Calculated properties

With N12-SX, we obtain for a Nb atom occupying a W lattice site (Nb(W)) in a sheet of Ag₂WSe₄ (on 1 of 4 sublattice sites) a calculated widest gap near the Fermi level of 1.473 eV and a largest spin moment on one atom of 0.067 μB.
With DFT-r2SCAN, we obtain for a neutral vacant Se site (Va(Se)) in Pd₂SnSe₃ (P3̄, no. 147) (simulation box of 36 atoms) a mean outward shift of the defect site's first shell of neighbours of -0.097 Å and a largest shift of a host atom of 0.385 Å.
With DFT (LDA), we obtain for a Zr atom occupying a Sr lattice site (Zr(Sr)) in SrCuAl₂ (R3̄m, no. 166) (on 1 of 8 sublattice sites) a substitution energy of 0.62 eV.
With DFT-r2SCAN, we obtain for LiHfRhPb (F4̄3m, no. 216) a median energy of the optical transitions of 3.263 eV.
With DFT-PBEsol, we obtain for Pb₄CdS₂Te₃ (Cm, no. 8) a formation energy of -0.39 eV/atom.
Calculations on Ni₃Al₂ (Fdd2, no. 43) with MACE-MPA-0 (machine-learned potential) yield a bulk modulus of 159 GPa.
Calculations on a Bi atom occupying a Te lattice site (Bi(Te)) (next to 3 Cd and 1 Mg) in Mg₂Cd₂STe₃ (P1, no. 1) (on 1 of 12 sublattice sites) with DFT-r2SCAN yield a net spin moment of the cell of 1 μB and a largest spin moment on one atom of 0.282 μB.
Calculations on a neutral vacant Ga site (Va(Ga)) in a sheet of RhGaSe₃ (simulation box of 20 atoms) with DFT-r2SCAN yield an electron affinity of 5.68 eV.
With DFT-HSE06, we obtain for a (101) slab of BaMn₂Ge₂ (I4/mmm, no. 139) (thickness t = 3.8 Å) (remark: doubtful) a work function of 4.32 eV.
With rVV10, we obtain for ScHf3Te8 (C2/m) a volume of 32.2 Å³/atom.
Calculations on a (100) slab of ZrCoBC (P4/nmm, no. 129) (thickness t = 8.4 Å) with vdW-DF3-opt1 yield a work function of 4.51 eV.
Calculations on Co₈Ge (I4/mmm, no. 139) with r2SCAN+rVV10 yield a density of states within about 0.4 eV of the Fermi level of 0.772 states/eV per atom, a spin polarisation near the Fermi level of -63.27 % and a largest spin moment on one atom of 1.869 μB.
With rVV10, we obtain for PdSnSe₃ (P2₁/m, no. 11) a density of states within about 0.2 eV of the Fermi level of 0.405 states/eV per atom, a shear modulus (Hill average) of 12.75 GPa, a Young's modulus (Hill average) of 34.70 GPa and a Poisson's ratio (Hill average) of 0.361.
With GAM, we obtain for P substituting for O in ScOF (P41212) (1 in 16) (remark: doubtful) a calculated widest gap near the Fermi level of 1.237 eV.
With DFT-r2SCAN, we obtain for the (110) surface of VNi2Zn (P4/mmm) (3.6 Å film) a calculated band gap of 0.00 eV.
With DFT-HSE06, we obtain for a free-standing 2D crystal of ordered MoS₁.₅Te₀.₅ (Pmc2₁, no. 26) (number of layers: 2) a calculated band gap of 0.84 eV.
With DFT-r2SCAN, we obtain for a neutral Ru-on-Co antisite (Ru(Co)) (next to 9 Co and 3 Ru) in RuCo₂Ni (P3m1, no. 156) (simulation box of 36 atoms) a density of states within about 0.4 eV of the Fermi level of 1.034 states/eV per atom, a spin polarisation near the Fermi level of -28.42 %, a net spin moment of the cell of 37.19 μB and a largest spin moment on one atom of 1.991 μB.
With DFT-r2SCAN, we obtain for a Li atom occupying an Au lattice site (Li(Au)) in MgAu₂Sn (P4/mmm, no. 123) (on 1 of 16 sublattice sites) a substitution energy of -0.44 eV.
With PET-OMat-S (machine-learned potential), we obtain for WRu₃Ge₂ (P4/mmm, no. 123) a volume of 14.3 Å³/atom.
With optB88-vdW, we obtain for a Si atom occupying a Ge lattice site (Si(Ge)) in CoNiGe₄ (Fmmm, no. 69) (on 1 of 16 sublattice sites) (remark: doubtful: it includes the strain energy of another functional's geometry) a substitution energy of -0.07 eV.
With HISS, we obtain for ZrNiCuAl (F4̄3m, no. 216) a density of states within about 0.4 eV of the Fermi level of 0.299 states/eV per atom.
Calculations on BaIr2BAs (I4mm) with DFT-HSE06 (remark: doubtful: it includes the strain energy of another functional's geometry) yield a formation energy of -0.70 eV/atom.
Calculations on a neutral vacant P site (Va(P)) (site 3 of 8) in In₂Ga₅AlP₈ (P3m1, no. 156) (supercell size: 48 atoms, reference: pure elements) with DFT-r2SCAN yield a formation energy of 2.05 eV.
Calculations on Ba₂RhNi (R3m, no. 160) with PET-OMat-S (machine-learned potential) yield a volume of 35.1 Å³/atom.